| Crystal | System | Theory | Remark | Common logarithm of the high-pressure limiting rate coefficient in cm³ molecule⁻¹ s⁻¹ at 100 °C | Common logarithm of the high-pressure limiting rate coefficient in cm³ molecule⁻¹ s⁻¹ at 200 °C | Common logarithm of the high-pressure limiting rate coefficient in cm³ molecule⁻¹ s⁻¹ at 300 °C | Common logarithm of the high-pressure limiting rate coefficient in cm³ molecule⁻¹ s⁻¹ at 400 °C |
|---|---|---|---|---|---|---|---|
| ligand redistribution Al(C$_{2}$H$_{5}$)(CH$_{3}$)Cl(g) + Zn(C$_{2}$H$_{5}$)$_{2}$(g) → Al(C$_{2}$H$_{5}$)$_{2}$Cl(g) + Zn(C$_{2}$H$_{5}$)(CH$_{3}$)(g) | - | transition-state theory with Eckart tunneling on PBE0-D3(BJ)//ωB97X-D3(BJ) | not checked against measurements; overstated, as the saddle lies below the reactants | -9.8 | -10.1 | -11.0 | -11.7 |
| ligand redistribution HfF$_{4}$(g) + SiH$_{2}$I$_{2}$(g) → HfF$_{3}$I(g) + SiH$_{2}$FI(g) | - | transition-state theory with Eckart tunneling on CCSD(T)//ωB97X-D3(BJ) | not checked against measurements; its basis overbinds saddles with such heavy atoms, so the barrier is probably too low | -19.5 | -18.5 | -17.8 | -17.3 |
| vapor-phase exchange reaction [Nb(N(CH$_{3}$)$_{2}$)5] + BH$_{3}$ → [NbH(N(CH$_{3}$)$_{2}$)4] + BH$_{2}$N(CH$_{3}$)$_{2}$ | - | transition-state theory with Eckart tunneling on PW6B95-D3(BJ)//ωB97X-D3(BJ) | not checked against measurements; in ωB97M-V at 300 °C it's limited by collisions, so only an upper bound; overstated, as the saddle lies below the reactants | -9.2 | -9.2 | -9.1 | -9.1 |
| gas-phase reaction SiBr$_{4}$ + HN(CH$_{3}$)$_{2}$ → SiBr$_{3}$N(CH$_{3}$)$_{2}$ + HBr | - | transition-state theory with Eckart tunneling on r2SCAN-D4//ωB97X-D3(BJ) | the same calculation in ωB97M-V missed its lab check on rates | -17.2 | -16.7 | -16.4 | -16.1 |
| gas-phase reaction MoOCl$_{4}$ + CH$_{3}$SH → MoO(CH$_{3}$S)Cl$_{3}$ + HCl | - | transition-state theory with Eckart tunneling on ωB97M-V//ωB97X-D3(BJ) | this method missed its lab check on rates | -17.1 | -16.5 | -16.1 | -15.8 |
| gas-phase ligand exchange SiH(N(CH3)2)3 + Zn(C2H5)2 → SiH(CH2CH3)(N(CH3)2)2 + Zn(N(CH3)2)(C2H5) | - | transition-state theory with Eckart tunneling on r2SCAN-D4//ωB97X-D3(BJ) | not checked against measurements | -29.5 | -26.9 | -25.2 | -24.0 |
| ligand redistribution Pt(CH$_{2}$CHCH$_{2}$)$_{2}$(g) + AlH$_{3}$(g) → PtH(CH$_{2}$CHCH$_{2}$)(g) + AlH$_{2}$(CH$_{2}$CHCH$_{2}$)(g) | - | transition-state theory with Eckart tunneling on ωB97M-V//ωB97X-D3(BJ) | not checked against measurements; in ωB97M-V at 300 °C it's limited by the products' separation, so only an upper bound; a lower saddle may exist; overstated, as the saddle lies below the reactants; the pair may be trapped as a complex | -18.2 | -15.7 | -14.0 | -12.9 |
| the gas-phase ligand exchange B(CH3)3 + GeH4 → BH(CH3)2 + GeH3CH3 | - | transition-state theory with Eckart tunneling on PBE0-D3(BJ)//ωB97X-D3(BJ) | not checked against measurements | -32.6 | -28.6 | -26.0 | -24.1 |
| reaction of CuI with SiHCl$_{3}$ to form Cu(SiCl$_{3}$) and HI in the gas phase | - | transition-state theory with Eckart tunneling on PBE0-D3(BJ)//ωB97X-D3(BJ) | not checked against measurements | -22.2 | -20.0 | -18.7 | -17.9 |
| gas-phase ligand exchange MoCp2Cl2 + Si2H6 → MoHCp2Cl + SiH3SiH2Cl | - | transition-state theory with Eckart tunneling on r2SCAN-D4//ωB97X-D3(BJ) | not checked against measurements | -33.7 | -29.8 | -27.2 | -25.4 |
| gas-phase reaction Ta(CH$_{3}$)$_{3}$Cl$_{2}$ + CH$_{3}$OH → Ta(CH$_{3}$O)(CH$_{3}$)$_{2}$Cl$_{2}$ + CH$_{4}$ | - | transition-state theory with Eckart tunneling on PW6B95-D3(BJ)//ωB97X-D3(BJ) | the same calculation in ωB97M-V missed its lab check on rates | -19.5 | -18.6 | -17.9 | -17.3 |
| gas-phase reaction WOCl$_{3}$F + HF → WOCl$_{2}$F$_{2}$ + HCl | - | transition-state theory with Eckart tunneling on CCSD(T)//ωB97X-D3(BJ) | the same calculation in ωB97M-V missed its lab check on rates; its basis overbinds saddles with such heavy atoms, so the barrier is probably too low | -17.1 | -16.3 | -15.8 | -15.4 |
| gas-phase formation of ZrBrF3 and HF from ZrF4 and HBr by protonolysis | - | transition-state theory with Eckart tunneling on CCSD(T)//ωB97X-D3(BJ) | the same calculation in ωB97M-V missed its lab check on rates; its basis overbinds saddles with such heavy atoms, so the barrier is probably too low | -15.2 | -14.7 | -14.3 | -14.0 |
| formation of CH$_{3}$SiH(CH$_{3}$)SiF$_{2}$CH$_{3}$ from SiH(CH$_{3}$)$_{3}$ and SiF$_{2}$ via gas-phase insertion | - | transition-state theory with Eckart tunneling on PW6B95-D3(BJ)//ωB97X-D3(BJ) | the same calculation in ωB97M-V missed its lab check on rates; may be far slower at low pressure | -31.7 | -28.1 | -25.8 | -24.1 |
| gas-phase reaction Ta(CH$_{3}$)$_{3}$Cl$_{2}$ + CH$_{3}$SH → Ta(CH$_{3}$S)(CH$_{3}$)$_{2}$Cl$_{2}$ + CH$_{4}$ | - | transition-state theory with Eckart tunneling on ωB97M-V//ωB97X-D3(BJ) | this method missed its lab check on rates | -24.5 | -22.6 | -21.3 | -20.3 |
| protonolysis channel of the gas-phase Ga(CH$_{3}$)$_{3}$ + (CH$_{3}$)$_{3}$CNH$_{2}$ reaction leading to Ga((CH$_{3}$)$_{3}$CNH)(CH$_{3}$)$_{2}$ + CH$_{4}$ | - | transition-state theory with Eckart tunneling on PBE0-D3(BJ)//ωB97X-D3(BJ) | the same calculation in ωB97M-V missed its lab check on rates | -21.9 | -20.6 | -19.6 | -18.9 |
| the gas-phase protolysis SiHCl3 + CH3SH → SiCl3SCH3 + H2 | - | transition-state theory with Eckart tunneling on r2SCAN-D4//ωB97X-D3(BJ) | the same calculation in ωB97M-V missed its lab check on rates | -35.9 | -31.5 | -28.5 | -26.4 |
| gas-phase reaction of Sc(N(CH$_{3}$)$_{2}$)3 with CH$_{3}$ to form Sc(CH$_{3}$NCH$_{2}$)(N(CH$_{3}$)$_{2}$)2 and CH$_{4}$ | - | transition-state theory with Eckart tunneling on PBE0-D3(BJ)//ωB97X-D3(BJ) | not checked against measurements | -11.8 | -12.0 | -12.2 | -12.3 |
| the gas-phase protolysis Al(CH3CH(CH3)O)(CH3)Cl + HCl → Al(CH3CH(CH3)O)Cl2 + CH4 | - | transition-state theory with Eckart tunneling on r2SCAN-D4//ωB97X-D3(BJ) | the same calculation in ωB97M-V missed its lab check on rates | -13.7 | -13.6 | -13.5 | -13.5 |
| gas-phase formation of W(OH)4Cl and HCl from W(OH)3Cl2 and H2O by protonolysis | - | transition-state theory with Eckart tunneling on ωB97M-V//ωB97X-D3(BJ) | this method missed its lab check on rates; a structure keeps a stray imaginary mode; strong spin-orbit coupling is left out | -15.6 | -15.1 | -14.8 | -14.5 |
| gas-phase reaction TaF$_{5}$ + HBr → TaBrF$_{4}$ + HF | - | transition-state theory with Eckart tunneling on PW6B95-D3(BJ)//ωB97X-D3(BJ) | the same calculation in ωB97M-V missed its lab check on rates | -16.9 | -16.1 | -15.5 | -15.1 |
| the gas-phase ligand exchange Rh(Me-amd)(CO)2 + GeH4 → RhH(CO)2 + GeH3N(C(CH3)(NCH3))(CH3) | Me-amd: N,N'-dimethylacetamidinate | transition-state theory with Eckart tunneling on ωB97M-V//ωB97X-D3(BJ) | not checked against measurements | -23.5 | -20.7 | -19.4 | -18.5 |
| gas-phase reaction of (η5-C5H5)Rh(CO)2 with CH$_{3}$SH to form Rh(CH$_{3}$S)(CO)$_{2}$ and C5H6 | - | transition-state theory with Eckart tunneling on r2SCAN-D4//ωB97X-D3(BJ) | the same calculation in ωB97M-V missed its lab check on rates; part of the path wasn't followed, so the barrier may be higher | -23.6 | -20.7 | -19.3 | -18.6 |
| ligand redistribution SiF$_{4}$(g) + BCl$_{3}$(g) → SiClF$_{3}$(g) + BCl$_{2}$F(g) | - | transition-state theory with Eckart tunneling on PW6B95-D3(BJ)//ωB97X-D3(BJ) | not checked against measurements | -29.9 | -26.6 | -24.3 | -22.7 |